First-principles data

1. YZrPd2 in #123: DFT (r2SCAN) volume-normalized absorption cross section of a small nanosphere in water (400–700 nm) 27 μm²/μm³, volume-normalized absorption cross section of a small nanosphere in water (700–1350 nm) 7.4 μm²/μm³
2. BaSr2Pd in Cmcm: r2SCAN+rVV10 volume-normalized absorption cross section of a small nanosphere in water (400–700 nm) 40 μm²/μm³, volume-normalized absorption cross section of a small nanosphere in water (700–1350 nm) 7.6 μm²/μm³
3. Y5Se4S in I4/mmm: DFT (r2SCAN) volume-normalized absorption cross section of a small nanosphere in water (400–700 nm) 53 μm²/μm³, volume-normalized absorption cross section of a small nanosphere in water (700–1350 nm) 4.6 μm²/μm³
4. TiRu3Al2 in P4/mmm: DFT (r2SCAN) volume-normalized absorption cross section of a small nanosphere in water (400–700 nm) 8.8 μm²/μm³, volume-normalized absorption cross section of a small nanosphere in water (700–1350 nm) 10 μm²/μm³
5. La3Pt8Sb in #160: DFT (r2SCAN) volume-normalized absorption cross section of a small nanosphere in water (400–700 nm) 12 μm²/μm³, volume-normalized absorption cross section of a small nanosphere in water (700–1350 nm) 5.2 μm²/μm³
6. Rh2Au3Zn4 in P-3m1: DFT (r2SCAN) volume-normalized absorption cross section of a small nanosphere in water (400–700 nm) 22 μm²/μm³, volume-normalized absorption cross section of a small nanosphere in water (700–1350 nm) 5.1 μm²/μm³
7. La2ScPd3Al4 in #115: DFT (r2SCAN) volume-normalized absorption cross section of a small nanosphere in water (400–700 nm) 25 μm²/μm³, volume-normalized absorption cross section of a small nanosphere in water (700–1350 nm) 5.0 μm²/μm³
8. Sc2Ni2Al in #71: DFT (r2SCAN) volume-normalized absorption cross section of a small nanosphere in water (400–700 nm) 17 μm²/μm³, volume-normalized absorption cross section of a small nanosphere in water (700–1350 nm) 6.4 μm²/μm³
9. V5CoIr4 in #123: DFT (r2SCAN) volume-normalized absorption cross section of a small nanosphere in water (400–700 nm) 7.6 μm²/μm³, volume-normalized absorption cross section of a small nanosphere in water (700–1350 nm) 4.0 μm²/μm³
10. Ba2Pt6BSb in #166: DFT (r2SCAN) volume-normalized absorption cross section of a small nanosphere in water (400–700 nm) 21 μm²/μm³, volume-normalized absorption cross section of a small nanosphere in water (700–1350 nm) 5.3 μm²/μm³
11. Sr2Pd4SnAs3 in #115: DFT (r2SCAN) volume-normalized absorption cross section of a small nanosphere in water (400–700 nm) 32 μm²/μm³, volume-normalized absorption cross section of a small nanosphere in water (700–1350 nm) 6.4 μm²/μm³
12. Ti5Ga2Si2 in #64: DFT (r2SCAN) volume-normalized absorption cross section of a small nanosphere in water (400–700 nm) 15 μm²/μm³, volume-normalized absorption cross section of a small nanosphere in water (700–1350 nm) 5.2 μm²/μm³
13. Ni2AgSi4 in #166: DFT (r2SCAN) volume-normalized absorption cross section of a small nanosphere in water (400–700 nm) 13 μm²/μm³, volume-normalized absorption cross section of a small nanosphere in water (700–1350 nm) 7.0 μm²/μm³
14. TaFeGa in #74: DFT (r2SCAN) volume-normalized absorption cross section of a small nanosphere in water (400–700 nm) 14 μm²/μm³, volume-normalized absorption cross section of a small nanosphere in water (700–1350 nm) 5.0 μm²/μm³
15. HoBe13 in #226: DFT (r2SCAN) volume-normalized absorption cross section of a small nanosphere in water (400–700 nm) 15 μm²/μm³, volume-normalized absorption cross section of a small nanosphere in water (700–1350 nm) 8.3 μm²/μm³
16. La3AgZn8 in #160: DFT (r2SCAN) volume-normalized absorption cross section of a small nanosphere in water (400–700 nm) 14 μm²/μm³, volume-normalized absorption cross section of a small nanosphere in water (700–1350 nm) 3.5 μm²/μm³
17. Sc2Rh4InGa in #123: DFT (r2SCAN) volume-normalized absorption cross section of a small nanosphere in water (400–700 nm) 16 μm²/μm³, volume-normalized absorption cross section of a small nanosphere in water (700–1350 nm) 4.8 μm²/μm³
18. Mg5Au in Cmcm: DFT (r2SCAN) volume-normalized absorption cross section of a small nanosphere in water (400–700 nm) 8.9 μm²/μm³, volume-normalized absorption cross section of a small nanosphere in water (700–1350 nm) 1.6 μm²/μm³
19. SrMg2AuZn in I4mm: DFT (r2SCAN) volume-normalized absorption cross section of a small nanosphere in water (400–700 nm) 25 μm²/μm³, volume-normalized absorption cross section of a small nanosphere in water (700–1350 nm) 4.0 μm²/μm³
20. La2Ag3 in #139: DFT (r2SCAN) volume-normalized absorption cross section of a small nanosphere in water (400–700 nm) 24 μm²/μm³, volume-normalized absorption cross section of a small nanosphere in water (700–1350 nm) 6.5 μm²/μm³
21. CaPtAuGe2 in P4/nmm: DFT (r2SCAN) volume-normalized absorption cross section of a small nanosphere in water (400–700 nm) 25 μm²/μm³, volume-normalized absorption cross section of a small nanosphere in water (700–1350 nm) 6.4 μm²/μm³
22. Au3Sn2 in #164: DFT (r2SCAN) volume-normalized absorption cross section of a small nanosphere in water (400–700 nm) 11 μm²/μm³, volume-normalized absorption cross section of a small nanosphere in water (700–1350 nm) 2.8 μm²/μm³
23. Mg3AuZn8 in R3m: DFT (r2SCAN) volume-normalized absorption cross section of a small nanosphere in water (400–700 nm) 7.0 μm²/μm³, volume-normalized absorption cross section of a small nanosphere in water (700–1350 nm) 2.5 μm²/μm³
24. LaCoC2 in #76: DFT (r2SCAN) volume-normalized absorption cross section of a small nanosphere in water (400–700 nm) 15 μm²/μm³, volume-normalized absorption cross section of a small nanosphere in water (700–1350 nm) 3.6 μm²/μm³